Simulation summary

We ran rVV10 on C₂₂H₂₄Te₄ (P1̄, #2) and found that its calculated band gap is 0.85 eV. When Ti₄CdSiC₂ (P6̄m2, #187) is calculated with DFT (LDA), the density of states within about 0.2 eV of the Fermi level is 0.455 states/eV per atom. When L12-ordered Fe₃Pt (120° magnetic order) is calculated with DFT-PBEsol (remark: doubtful), the density of states within about 0.2 eV of the Fermi level is 2.485 states/eV per atom and the energy relative to the parallel start is 154.6 meV per Fe atom. When Hf₃N₂ (hafnium nitride) (R3̄c, #167) is calculated with revTPSS, the density of states within about 0.2 eV of the Fermi level is 0.377 states/eV per atom. When TeAsI (P2₁/m, #11) is calculated with rev-vdW-DF2, the bulk modulus is 21 GPa. We ran DFT (r2SCAN) on MgZrCo₂ intermetallic (Fm3̄m, #225) ((110) in-plane biaxial strain of +4.5%) and found that its density of states within about 0.2 eV of the Fermi level is 0.366 states/eV per atom, its mean Fermi velocity is 3.180 10⁵ m/s, its energy relative to the unstrained cell is 43.53 meV/atom and its mean in-plane stress, positive in tension is 9.898 GPa. We ran DFT (r2SCAN) on Mo₂WPt₆Cu₃ intermetallic (Cmmm, #65) ((001) in-plane biaxial strain of +1%) and found that its volume is 14.4 Å³ per atom. We ran PET-OMat-S (machine-learned potential) on Cs2PdO2 (Immm) and found that its shear modulus (Hill average) is 19.59 GPa, its Young's modulus (Hill average) is 51.87 GPa, its Poisson's ratio (Hill average) is 0.324, its longitudinal speed of sound in a polycrystal is 3.437 km/s, its transverse speed of sound in a polycrystal is 1.754 km/s and its elastic Debye temperature is 211.8 K. We ran CHGNet 0.3.0 (machine-learned potential) on Sb₂RuFeO₆ (Cm, #8) (uniaxial strain ε = -3% along [100]) (remark: doubtful: it relaxed to a cell whose proportions differ from the given one's by over 8%) and found that its energy relative to the unstrained cell is 2.191 meV/atom and its uniaxial stress, positive in tension is -1.536 GPa. We ran hybrid DFT (HSE06) on BaFePtP2 (F222) (-1.5% uniaxial strain along [110]) and found that its density of states within about 0.4 eV of the Fermi level is 0.351 states/eV per atom, its largest spin moment on one atom is 3.192 μB, its energy relative to the unstrained cell is 0.973 meV/atom and its uniaxial stress, positive in tension is -1.034 GPa. When PbSiO₄ (F4̄3m, #216) (at the lattice parameters of SnSiO₄) is calculated with hybrid DFT (HSE06), the mean distance to the nearest neighbour is 1.634 Å and the mean distance from the Pb site to its 4 nearest neighbours is 1.931 Å. We ran DFT (r2SCAN) on YGa12 (Fm-3m) and found that its formation energy is 0.01 eV per atom. We ran PET-OMat-S (machine-learned potential) on NiAg₂Cu₄ intermetallic (R3m, #160) and found that its bulk modulus is 127 GPa. When Ge₆SnSi₃C₆ (Pm, #6) ((001) in-plane biaxial strain of +2%) is calculated with rSCAN, the electron effective mass is 0.29 electron masses. When Sc4RhCo2Mg (R-3m) is calculated with DFT (r2SCAN) (remark: doubtful: a missing or small moment may come from starting with too little spin, or none), the volume is 16.9 Å³ per atom. When Hf2WPt (P4/mmm) is calculated with DFT (r2SCAN), the bulk modulus is 190 GPa. When Ba₂Pd₃O₅ (barium palladium oxide) (Cmmm, #65) is calculated with DFT (r2SCAN), the volume is 16.0 Å³ per atom. We ran hybrid DFT (HSE06) on FePt₆Cu intermetallic (P4/mmm, #123) and found that its calculated band gap is 0.00 eV. We ran TPSS on SrBi2TiO6 (R3) (at 12 GPa) and found that its calculated smallest direct gap is 2.920 eV. When Mg₆SnAl intermetallic (P4/mmm, #123) is calculated with hybrid DFT (HSE06), the calculated band gap is 0.00 eV. When VMn₃Se₆ (vanadium manganese selenide) (R3̄, #148) (+1.6% (0001) biaxial strain, out-of-plane dimension fixed) is calculated with PBEsol+DMFT, the largest lasting moment of a d shell in the paramagnet is 4.169 μB and the largest instantaneous moment of a d shell is 4.257 μB. When AgHS (Pmc2₁, #26) is calculated with GLLB-SC, the electron effective mass is 0.31 electron masses. We ran HSE06+D3(BJ) on HfSnS3Se (Cm) (-2.4% uniaxial strain along [010]) (remark: doubtful) and found that its calculated band gap is 0.33 eV. When 2H delafossite copper(I) chromite ((0001) in-plane biaxial strain of +1.5%) is calculated with M11, the calculated band gap is 8.97 eV. When unstrained CuCrO2 (R-3m) is measured, the band gap is 3.2 eV. When Ca₂YO₃ (calcium yttrium oxide) (P3̄m1, #164) is calculated with DFT (r2SCAN), the elastic constant C33 is 238.9 GPa, the elastic constant C44 is 95.61 GPa, the Poisson's ratio (Hill average) is 0.225, the longitudinal speed of sound in a polycrystal is 7.543 km/s, the transverse speed of sound in a polycrystal is 4.496 km/s and the elastic Debye temperature is 618.9 K. We ran HISS on Ag3NbSe2Te2 (Fmm2) and found that its calculated smallest direct gap is 1.673 eV. When NbAlCo (P63/mmc) (on the lattice of NbRuCo) is calculated with hybrid DFT (HSE06), the calculated band gap is 0.00 eV. When Zr₆RuIn₂ intermetallic (P6̄2m, #189) is calculated with WC (remark: doubtful: it includes the strain energy of another functional's geometry), the formation energy is -0.32 eV per atom. When C₁₆H₆N₄O₄ (P2₁, #4) (pressure: 3 GPa) is calculated with HSE06+D3(BJ) (remark: doubtful: the cell isn't fully relaxed), the calculated band gap is 1.85 eV. When AgCu2AsSe4 (P-42m) is calculated with HSE12s, the density of states within about 0.2 eV of the Fermi level is 0.452 states/eV per atom. When Cu₂CdZrTe₄ (copper cadmium zirconium telluride) (Aem2, #39) is calculated with DFT (LDA), the volume is 28.9 Å³ per atom. We ran DFT-PBEsol on Fe₃AlGe₂ (iron aluminum germanide) (P6/mmm, #191) (antiferromagnetic order between adjacent (0001) planes) and found that its lattice constant a is 4.955 Å, its lattice constant c is 3.928 Å, its density is 6.755 g/cm³ and its mean distance to the nearest neighbour is 2.438 Å.